Simulation summary

- bcc elemental potassium, structure optimized with r2SCAN: PBEsol resistivity–mean free path product, constant-λ approximation 22.9 ×10⁻¹⁶ Ω m²
- reaction Ru(CF3C(O)CC(CF3)O)(hfac)(CO)2* → Ru(hfac)(CO)2* + CF3C(O)CC(CF3)O* on Ru(0001), hfac: hexafluoroacetylacetonate: rev-vdW-DF2 (remark: this method puts whole depositions too far uphill) reaction energy at infinite separation of the adsorbed species -0.66 eV
- hydroxylated monoclinic ZrO2(-111), with 4.5 bridging OH per nm², tricarbonyl(trimethylenemethane)ruthenium adsorbed on a full inhibitor layer of butanethiol (bound by BuSH + OH* → C4H9S* + H2O; 3.0 per nm²), less one molecule per cell,, 1.33 nm² cell: transition-state theory on rev-vdW-DF2//r2SCAN+rVV10 (remark: not checked against measurements; with estimated vibrations) activation energy for molecular desorption from the Arrhenius equation at 250 °C 0.78 eV, log10 of the rate constant for non-dissociative desorption in s⁻¹ at 150 °C 8.7, log10 of the rate constant for non-dissociative desorption in s⁻¹ at 250 °C 10.5, log10 of the rate constant for non-dissociative desorption in s⁻¹ at 350 °C 11.7
- the gas-phase dissociative ionization e⁻ + SnO(OH) → SnO⁺ + OH + 2 e⁻: B2GP-PLYP-D3(BJ)//ωB97X-D3(BJ) (remark: not checked against measurements) Eth (thermochemical, 0 K) 11.45 eV
- Al(C₂H₅)I* dissociation to Al(C₂H₅)* + I* on the (110) face of the γ phase of TiAl, Al-terminated: optB88-vdW//rev-vdW-DF2 (remark: this method puts whole depositions too far uphill) reaction energy at infinite separation of the adsorbed species 0.04 eV
- SiOCH model surface of methylated a-SiO₂ (2.8 Si-CH₃/nm², 1.4 OH/nm²), bis(cyclopentadienyl)cobalt adsorbed on a full inhibitor layer of (dimethylamino)trimethylsilane (bound by SiMe3(NMe2) + H* → SiC3H9* + C2H7N; 0.7 per nm²), slab cell with a surface area of 1.45 nm²: transition-state theory on optB88-vdW//r2SCAN+rVV10 (remark: not checked against measurements; one patch of a glass that a learned potential made; the slab may have a lower form; with estimated vibrations) activation energy for molecular desorption from the Arrhenius equation at 250 °C 0.66 eV, log10 of the rate constant for non-dissociative desorption in s⁻¹ at 150 °C 8.2, log10 of the rate constant for non-dissociative desorption in s⁻¹ at 250 °C 9.8, log10 of the rate constant for non-dissociative desorption in s⁻¹ at 350 °C 10.8
- amorphous InGaZnO4, O atom (bonded to 2 In and 1 Ga; 3.48 Å from the defect) at interstitial H (charge -1; as a hydroxyl; nearest metals Zn at 2.6 Å, Zn at 2.7 Å, In at 2.7 Å, In at 2.9 Å and Zn at 3.4 Å): HSE06 on r2SCAN geometries (remark: such values missed their lab check; a learned potential made the glass; it may ionize in a larger cell; metals trap two of the electrons, and in HSE06 such forms are almost never as stable as charge +1) ¹⁷O quadrupolar coupling constant C_Q 6.12 MHz
- electron-impact ion-pair formation from gas-phase SiClBr₂ giving SiBr₂⁺ and Cl⁻: PBE0-D3(BJ)//ωB97X-D3(BJ) (remark: not checked against measurements) Eth (thermochemical, 0 K) 8.59 eV